Computed values

HSE03 gives the (010) surface of AsIn3S3 in Cm (6.1 Å film) a valence band maximum below the vacuum level of 6.03 eV.